Simulation summary

PaH2 (R-3m, #166) was studied in r²SCAN, where its net magnetic moment μ equals 0.38 μB/atom.
Within r2SCAN+rVV10, SbOBr (Pbcm) is found to have a net magnetic moment μ of 0.00 μB/atom.
Cd3Ti4S8Cl6 (C2/m, #12) was studied in r2SCAN+D4, where its net magnetic moment μ equals 0.00 μB/atom.
Li3FeF6 (R3) was studied in r2SCAN+U (remark: the magnetic order is undecided), where its net magnetic moment μ equals 0.00 μB/atom.
chalcopyrite cadmium silicon diarsenide (I-42d, #122) was studied in r²SCAN, where its net magnetic moment μ equals 0.00 μB/atom.
Within r²SCAN, BaHo2NiO5 (Immm, #71) (remark: 4f moments left out) is found to have a net magnetic moment μ of 0.00 μB/atom.
Within r2SCAN+rVV10, Lu2MgPo4 (P2/m, #10) is found to have a net magnetic moment μ of 0.00 μB/atom.
Within r2SCAN+rVV10, AcGeBi (Cmcm, #63) is found to have a net magnetic moment μ of 0.00 μB/atom.
Sr2ZnAs2 (Ibam, #72) was studied in r2SCAN+rVV10, where its net magnetic moment μ equals 0.00 μB/atom.
Within HSE06, YGeSbO6 (P312, #149) is found to have a net magnetic moment μ of 0.00 μB/atom.
Within r²SCAN, CaAuSi (P6_3/mmc, #194) is found to have a net magnetic moment μ of 0.10 μB/atom.
BaBr2F (Cmce, #64) was studied in r2SCAN+rVV10, where its net magnetic moment μ equals 0.00 μB/atom.
Within PBEsol, BaCu2In (R-3m, #166) is found to have a net magnetic moment μ of 0.00 μB/atom.
Within r²SCAN, PbBi (P4/mmm) is found to have a net magnetic moment μ of 0.00 μB/atom.
Within r²SCAN, Th3Ir (I-42m, #121) is found to have a net magnetic moment μ of 0.00 μB/atom.
Ir2Pt3Al2P (P-42m, #111) was studied in PBE, where its net magnetic moment μ equals 0.00 μB/atom.
PdP2Br6 (R-3, #148) was studied in rev-vdW-DF2, where its net magnetic moment μ equals 0.00 μB/atom.
monoclinic InSe (C2/m) was studied in rev-vdW-DF2, where its net magnetic moment μ equals 0.00 μB/atom.
CuSi2P2 (P1, #1) was studied in r²SCAN, where its net magnetic moment μ equals 0.00 μB/atom.
Ba2HfSnO6 (Fm-3m, #225) was studied in HSE06, where its net magnetic moment μ equals 0.00 μB/atom.
AcTh2BiSb2 (P-3m1) was studied in r²SCAN, where its net magnetic moment μ equals 0.00 μB/atom.
Within r²SCAN, Ti2B2O (R-3m, #166) is found to have a net magnetic moment μ of 0.00 μB/atom.
NaBa2WO5(OH) (Cm) was studied in r²SCAN, where its net magnetic moment μ equals 0.00 μB/atom.
Within r²SCAN, Zn2Pt3O8 (R-3m, #166) is found to have a net magnetic moment μ of 0.00 μB/atom.